SrAuZnSi₂ (No. 119) / r2SCAN / formation energy per atom -0.47 eV/atom
Sc₂Pt₃Cu₃ (No. 47) / r2SCAN / formation energy per atom -0.73 eV/atom
C₁₃H₁₄Cl₂N₂O₂RuS (No. 2) / r2SCAN+rVV10 / formation energy per atom -0.17 eV/atom
W2PdPt8 (C2/m) / r2SCAN / formation energy per atom -0.22 eV/atom
Pt₂ZrIn (No. 59) / r2SCAN / formation energy per atom -0.91 eV/atom
K2Tl(CO3)2 (C2/m) / r2SCAN / formation energy per atom -1.56 eV/atom
SrMg2Ga (Cmcm) / r2SCAN / formation energy per atom -0.28 eV/atom
Sr3Rh4Cu2 (C2/m) / r2SCAN / formation energy per atom -0.20 eV/atom